the third transition state in the aqueous cleavage of the Si-O bond of Si(OH)3-OAs(OH)2 (a cluster model of arsenic-doped oxide) by H2F3⁻, 3 further explicit waters, etchant at 1 mol/L, associative path; at this point: Si-O breaks and H transfer
functional: B3LYP-D4/C-PCM
Si–O distance to the leaving group: 2.268 Å
absolute value of the imaginary frequency: 124 cm⁻¹

the reaction Ta(CH3)Cl2* → TaCl2* + CH3* on N-terminated ε-TaN(10-11)
functional: r2SCAN+rVV10//rev-vdW-DF2
remark: the same calculation in rev-vdW-DF2 missed its lab check
activation energy from the adsorbed reactant: 0.81 eV

rearranged amorphous Si3N4 with NH2 and NH groups, one impact of a neutral 5 eV Cl atom, 0° off-normal, 0 K slab, initial line of flight 1.12 Å from N (z = 4.2 Å) and 0.41 Å from Si (z = 5.2 Å), depth z positive into the slab from the outermost host atom
functional: r2SCAN molecular dynamics
remark: one trajectory, not a mean; a learned potential made the glass
potential energy change ΔV at 350.8 fs along the trajectory: 1.34 eV

periclase (magnesium oxide), V(O)–B(Mg), charge +2, spin 1/2, about Cs symmetry, nucleus: B with 3 O at 1.40 Å and 3 Mg at 2.44 to 2.45 Å, part of the defect, 4.87 Å from the atom with the most spin
functional: HSE06
remark: in a test radical the isotropic part was over 25% off the all-electron value
a_iso(¹¹B): -1.48 MHz
b(¹¹B) (A∥ = a + 2b): 0.70 MHz

clean Mo(110), band of the In-C stretch of CH3 bonded to In (one mode per cell) at the reacting site after the step InMe3 → InMe2* + Me*, 1.1 nm² per periodic cell
functional: rev-vdW-DF2
remark: not checked against measurements; the product may have lower forms
infrared intensity I⊥ (per cell, field perpendicular to the surface plane): 7.0 km/mol

hafnium on the silicon site near the interface of o-Hf0.5Zr0.5O2(100) on a-SiO2, d = 1.2 Å from interface 2 into a-SiO2, local coordination 4 × O
functional: HSE06
remark: one site in one model
net magnetic moment (spin only) in charge state 0: 0.00 Bohr magnetons
minimum bond length at the Hf atom (Hf–O bond), charge state 0: 1.965 Å
Q(Hf) from IAO analysis, charge state 0: 1.60 e

uncoated RuO2(110) substrate, ordered monolayer of the alcohol C8H18O (R-OH → RO* + H*, R = octyl, H* on a surface anion), packing density 5.1 molecules/nm², 2 per supercell
functional: optB88-vdW on rev-vdW-DF2 geometries
remark: not checked against measurements; r2SCAN+rVV10's magnetism here may be an artefact; protons moved, so the layer isn't quite the equation's product; without spin, though the layer may be magnetic
reaction energy per molecule relative to the uncoated surface and gas-phase molecules (negative = favorable): -2.33 eV

GaF3(01-12) with an extra GaF3 formula unit, ligand transfer F* + HCl → Cl* + HF, which hands Cl to the added Ga atom (originally bonded to 6 F), 2.01 nm² slab cell
functional: HSE06-D3(BJ)//r2SCAN+rVV10
remark: not checked against measurements; a surface atom is also pulled from its site; the product has a lower form
net reaction energy including product desorption, relative to the separated reactants: -0.18 eV
desorption energy (E_des) of the gas-phase product: 1.26 eV

amorphous In-Ga-Zn oxide (In:Ga:Zn = 2:1:3), O atom (bonded to 2 In, 1 Ga and 1 Zn; to 1 In, 1 Ga and 1 Zn without the defect; 2.82 Å from the defect) at interstitial H (charge -1; as a hydroxyl; nearest metals Zn at 2.3 Å, Zn at 2.3 Å, Zn at 2.5 Å, Zn at 2.6 Å and Zn at 2.8 Å)
functional: LAK on r2SCAN geometries
remark: such values missed their lab check; a learned potential made the glass; metals trap two of the electrons, and in HSE06 such forms are almost never as stable as charge +1; includes a lasting rearrangement of the glass
C_Q (e²qQ/h) of ¹⁷O: -4.03 MHz

centrosymmetric orthorhombic (Pbcn) Hf0.5Zr0.5O2 with Sc dopants on 6.25% and W dopants on 3.12% of the metal sites, 0 GPa, Zr15Hf14Sc2WO64 quasirandom supercell, single configuration
functional: r2SCAN+rVV10
mean atomic charge of Sc from Bader analysis: 2.14 e
mean atomic charge of Hf from Bader analysis: 2.73 e
mean atomic charge of Zr from Bader analysis: 2.70 e
mean atomic charge of W from Bader analysis: 3.18 e
mean atomic charge of O from Bader analysis: -1.35 e

a single Ni adatom at a B step (with a triangular microfacet) of Zr(0001)
functional: PBEsol
remark: the same calculation in r2SCAN+rVV10 missed its lab check on metal adatoms; the adatom is metastable, as it's lower once it enters or rearranges the surface
adatom adsorption energy at the lower step edge, referenced to the isolated atom (negative if bound): -5.879 eV

a-Ga-Zn-O (cation ratio Ga:Zn = 1:5), Zn atom (bonded to 4 O; 3.90 Å from the defect) at an O vacancy (charge 0; the missing O was bonded to 4 Zn; nearest metals Zn at 1.5 Å, Zn at 1.5 Å, Zn at 1.9 Å, Zn at 2.4 Å and Zn at 3.4 Å)
functional: LAK on r2SCAN geometries
remark: such values missed their lab check; a learned potential made the glass
electric quadrupole interaction constant C_Q(⁶⁷Zn): -17.8 MHz

α-gallium nitride, V(Ga)–Si(Ga), charge 0, C1 symmetry, local vibrational mode: the highest of 7, mainly a stretch of N-Si
functional: r2SCAN
remark: the ground state's spin is unsure
Δω_harm (²⁸Si→³⁰Si at defect Si): -7.4 cm⁻¹
Δω_harm (¹⁴N → ¹⁵N at an N site 1.70 Å from the defect Si): -22.4 cm⁻¹

HfO2/SiO2 on Si(001), Si atom (bonded to 4 O at 1.61 to 1.63 Å; 3.0 Å from the defect's centre; 1.1 Å into the amorphous SiO2 from the SiO2/HfO2 interface nearest the channel's upper face) at an O vacancy (charge 0; 0.9 Å into the amorphous SiO2 from the SiO2/HfO2 interface nearest the channel's upper face) in a stack
functional: PBEsol ΔSCF on HSE06 geometries
remark: atoms' shifts narrowly missed their lab check; one small model of the interface; includes a wider rearrangement of the stack; its carriers may lie in a trap of the stack's own; atoms move off their sites; a lower structure may be missing; the frozen core made Si's shifts 12% too large in test molecules; includes this model's interface dipole; not converged with the cell's size
Si 2p binding energy shift with respect to the average in the interior of defect-free silicon: 3.39 eV
initial-state Si 2p CLS vs. the mean line of the defect-free Si interior: 1.38 eV

a-Ga-Zn-O (cation ratio Ga:Zn = 1:1), O atom (neighbours Ga at 1.86 Å (which has 4 O), Ga at 1.93 Å (4 O), Ga at 1.97 Å (4 O); 1.86 Å from the defect) at an O vacancy (charge +2; the missing O was bonded to 2 Ga and 1 Zn; nearest metals Ga at 2.0 Å, Ga at 2.4 Å, Zn at 2.7 Å, Ga at 3.5 Å and Ga at 3.7 Å)
functional: r2SCAN
remark: such values missed their lab check; a learned potential made the glass
C_Q (e²qQ/h) of ¹⁷O: 6.00 MHz
electric field gradient asymmetry parameter: 0.07

CH3CH2CH3 adsorbed on Al/Cu-terminated θ-CuAl2(101)
functional: optB88-vdW//rev-vdW-DF2
remark: the same calculation in rev-vdW-DF2 missed its lab check on binding energies
free energy of adsorption with harmonic vibrational contributions at 200 °C and 10 Pa: 0.71 eV
free energy of adsorption with harmonic vibrational contributions at 300 °C and 10 Pa: 0.92 eV
free energy of adsorption with harmonic vibrational contributions at 400 °C and 10 Pa: 1.12 eV

a-In-Ga-O (cation ratio In:Ga = 1:1), H atom (neighbours Ga at 1.63 Å (which has 4 O), In at 2.06 Å (5 O); nearest O at 2.52 and 2.55 Å) at an O vacancy holding two H (charge 0; as two H on metals; the missing O was bonded to 2 In and 1 Ga; nearest metals Ga at 1.7 Å, In at 2.2 Å, In at 2.2 Å, In at 3.6 Å and Ga at 3.7 Å)
functional: r2SCAN
remark: such values missed their lab check, which had only other elements; a learned potential made the glass
nuclear quadrupole coupling constant C_Q of ²H: 0.069 MHz
electric field gradient asymmetry parameter: 0.08

HZO (space group Pc, monoclinic), Sc(Hf)–C(O), polar orthorhombic phase, Hf and Zr in alternate (001) planes, charge 0, spin 1/2, on the O site with 2 Hf and 1 Zr at a mean 2.11 Å, about C1 symmetry, nucleus: Zr with 6 O at 2.04 to 2.34 Å and 1 C at 2.36 Å, 2.36 Å from the atom with the most spin
functional: DD-PBE0 on HSE06 geometries
remark: this charge is never the stable one; the isotropic part lacks core polarization
⁹¹Zr anisotropic hyperfine coupling constant b (A∥ = a + 2b): -8.90 MHz

polar o-phase (Pca21) Hf0.5Zr0.5O2 (111) layer between two grounded Rh (111) contacts, 6 cation planes thick, ordered alloy, fcc Rh strained to fit the film, abrupt single-domain model, polarization counted from cubic fluorite, with 1 O added for each outermost cation at its top interface, at the top electrode
functional: PBEsol on r2SCAN+rVV10 geometries
remark: the same calculation in r2SCAN+rVV10 missed its lab check; includes any change in the interface's bonding
n-type SBH difference between polarization states (away from minus toward the electrode): -0.16 eV

the transition state of the gas-phase ligand exchange Ta(N(CH3)2)5 + AlH(CH3)2 → TaH(N(CH3)2)4 + Al(N(CH3)2)(CH3)2, singlet path, step 2 of 2
functional: ωB97X-D3(BJ)
r_Ta–N (bond cleaved in the reaction): 2.34 Å
Mayer bond order for the tantalum–nitrogen bond that undergoes cleavage in the reaction: 0.42
r_Al–H (bond cleaved in the reaction): 1.80 Å
Mayer bond order for the aluminum–hydrogen bond that undergoes cleavage in the reaction: 0.36
Ta–H separation for the bond created by the reaction: 1.89 Å
tantalum-hydrogen bond order from Mayer analysis for the bond that the reaction forms: 0.55

InGaZnO4 (amorphous, surface OH: 6.9 nm⁻²), band of the Si-O stretch of O bonded to Ga and Si (mixed with the Ga-O stretch of O bonded to Ga and Si; one mode per cell) at the reacting site before the step O-SiH3* + H2O → O-SiH2(OH)* + H2 (earlier: SiH3(NiPr2) binds at O-H and loses NiPr2 as HNiPr2), 1.2 nm² per periodic cell
functional: r2SCAN+rVV10
remark: such values missed their lab check in r2SCAN+rVV10; one small patch, and a learned potential made the glass
harmonic vibrational wavenumber ν̃: 1018 cm⁻¹
harmonic wavenumber with deuterium substituted for hydrogen: 1008 cm⁻¹

O vacancy near the interface of a-HfO2 on ML WS2, 3.2 Å into the amorphous HfO2 from interface 1, total charge 0, reaction: among the atoms of the O vacancy + H2, a step that breaks Hf-H and forms Hf-H
functional: HSE06+D3(BJ)
remark: one path at one site in one model; a more direct path may be much lower; a doubtful saddle; no saddle lies above both ends; not checked against measurements
Ea,rev: 1.39 eV

amorphous In-Ga oxide (In:Ga = 3:1), O atom (bonded to 2 In and 1 Ga; 3.95 Å from the defect) at an O vacancy (charge 0; the missing O was bonded to 3 In; nearest metals In at 1.6 Å, In at 1.8 Å, In at 2.3 Å, Ga at 3.6 Å and In at 3.8 Å)
functional: r2SCAN
remark: not checked against measurements; a learned potential made the glass; with the core hole its sign may differ
initial-state O 1s core-level shift (CLS) from the mean O binding energy in the defect-free film: 0.05 eV
initial-state ΔBE(O 1s) vs. the same atom without the defect: -0.14 eV

Bi at the coincidence-site interface formed by joining Cu(111) to Ti(0001), solute coverage 1 atom per 0.66 nm², 4:3 coincidence cell, 30° rotation, Ti strained -0.6% and -0.6%
functional: RPBE
remark: not checked against measurements; an idealized interface, with no sites tried inside the Ti
lowest segregation energy, referenced to a substitutional site in bulk Cu (negative values favour segregation): -0.42 eV

the aqueous cleavage of the Sn-O bond of Sn(OH)F2-OSn(OH)3 (a cluster model of SnO2) by water, 3 further explicit waters, in pure water, hydrolysis
functional: LC-ωPBE-D3(BJ)/SMD//B3LYP-D4
remark: this method missed its lab check; the change with temperature is unreliable; the metal has fewer neighbors than in many solids, so may react far more easily than its film; the metal may hold too few waters; ωB97M-V's barriers on metals are below measured ones; forms with a further bridge, which can be much lower, were left out
log10 of the per-bond transition state theory rate in s⁻¹ at 80 °C in pure H2O: 5.0
log10 of the per-bond transition state theory rate in s⁻¹ at 160 °C in pure H2O: 6.5

monoclinic hafnium oxide (space group P21/c, monoclinic), Si(Hf)–C(O), charge -1, spin 1/2, on the O site with 4 Hf at a mean 2.20 Å, about C1 symmetry, nucleus: Hf with 6 O at 2.03 to 2.26 Å and 1 C at 2.38 Å, 2.38 Å from the atom with the most spin
functional: HSE06
remark: this charge is never the stable one
net spin within the atom's Voronoi cell: 0.058 electrons
s-orbital spin population in the atom's PAW sphere: 0.002 electrons
Np↑ − Np↓ in the atom's PAW sphere: 0.005 electrons
integrated d spin density inside the atomic PAW sphere: 0.040 electrons

a-Ga-Zn-O (cation ratio Ga:Zn = 2:1), O atom (bonded to 2 Ga and 1 Zn; 3.89 Å from the defect) at interstitial H (charge +1; as a hydroxyl; nearest metals Ga at 2.3 Å, Ga at 2.4 Å, Ga at 2.6 Å, Zn at 2.6 Å and Zn at 3.0 Å)
functional: LAK on r2SCAN geometries
remark: such values missed their lab check; a learned potential made the glass
C_Q (e²qQ/h) of ¹⁷O: 5.37 MHz

corundum (alumina), Zn(Al)–Si(Al), charge -1, spin 1/2, about C1 symmetry, nucleus: O with 1 Si at 1.74 Å and 3 Al at 1.88 to 2.09 Å, 1.74 Å from the atom with the most spin
functional: HSE06
remark: this charge is never the stable one
isotropic hyperfine interaction with the oxygen-17 nucleus: -99.5 MHz
¹⁷O dipolar hyperfine coupling T (A∥ = a_iso + 2T): -7.68 MHz
net spin within the atom's Voronoi cell: 0.053 electrons
s-orbital spin population in the atom's PAW sphere: 0.010 electrons
Np↑ − Np↓ in the atom's PAW sphere: 0.032 electrons

C at the Cu(111)‖3C-SiC(111) coincidence interface, SiC being Si-terminated, 0.72 nm² of interface per solute atom, surface cell ratio 13:9, relative rotation 13.9°, residual SiC strain -1.4% / -1.4%
functional: r2SCAN
remark: this method missed its lab check; an idealized interface, with no sites tried inside the SiC; the conductor would break within itself first
Rice-Wang strengthening energy per solute atom (positive = strengthening, negative = embrittling), solute remaining on the Cu surface: 0.19 eV
ΔW_sep per unit area, solute staying with the Cu slab on separation: 0.04 J/m2

aqueous-phase Si–Br bond cleavage by H2O in a Si(SiH3)3–Br cluster representing silicon after halogen etching, 2 additional explicit water molecules, pure water, associative mechanism
functional: ωB97M-V/SMD//B3LYP-D4
remark: this method missed its lab check
ΔEel(separated reactants → reactant complex): -28.5 kJ/mol
electronic energy of INT (adduct) relative to infinitely separated reactants: -44.5 kJ/mol
electronic energy of TS2 (Si-Br bond cleavage and H transfer) relative to the separated reactants: -35.9 kJ/mol
relative electronic energy of the product complex (separated reactants set to zero): -40.1 kJ/mol

thermal AB-cycle ALD of IrAl (A = IrCl(CO)3, B = Al(C2H5)3) on Al/Ir-terminated IrAl(110), doses: 10 Pa for 2 s then 100 Pa for 10 s, with 5 s purges
functional: a mean-field microkinetic model on optB88-vdW//rev-vdW-DF2 (worse than guessing on published processes)
remark: this model missed its lab check; growth from the precursor alone may be false; the model has no sink for the precursor's carbon, so any that stays limits growth; saturation is unsure, as dense layers rebuild the surface; self-limited growth, off the film's composition, with solid C favoured
net Ir GPC at 200 °C: 13 atoms/nm²

a-In-Zn-O (cation ratio In:Zn = 5:1), In atom (bonded to 6 O; 3.83 Å from the defect) (the higher in coupling of 2 such) at an O vacancy holding one H (charge +1; as H on metal; the missing O was bonded to 2 In and 1 Zn; nearest metals Zn at 1.9 Å, In at 2.2 Å, In at 2.6 Å, Zn at 2.7 Å and In at 3.3 Å)
functional: LAK on r2SCAN geometries
remark: such values missed their lab check, which had only other elements; a learned potential made the glass; includes a lasting rearrangement of the glass
¹¹⁵In quadrupolar coupling constant C_Q: 258 MHz